r2SCAN meta-GGA gives RhNi3Ge4 [Pm] an average interband contribution to Im(ε) in the 800–2500 nm range of 26. r2SCAN meta-GGA gives SnPtMgCa [Cmc21] an average interband contribution to Im(ε) in the 800–2500 nm range of 27. r²SCAN+rVV10 predicts that RhRb2Br2Cl4 [I4/mmm] has an average interband contribution to Im(ε) in the 800–2500 nm range of 0.61. r2SCAN meta-GGA predicts that NbRh4Pt4 [I4/mmm] has an average interband contribution to Im(ε) in the 800–2500 nm range of 66. r2SCAN meta-GGA gives La8Si5Bi [I-4] an average interband contribution to Im(ε) in the 800–2500 nm range of 22. r2SCAN meta-GGA predicts that In2ZnPt9 [P4/mmm] has an average interband contribution to Im(ε) in the 800–2500 nm range of 28. r2SCAN meta-GGA predicts that Ca2HfPt7As3 [I-4m2] has an average interband contribution to Im(ε) in the 800–2500 nm range of 28. r2SCAN meta-GGA predicts that Sn4Ag4Nd3 [Immm] has an average interband contribution to Im(ε) in the 800–2500 nm range of 21.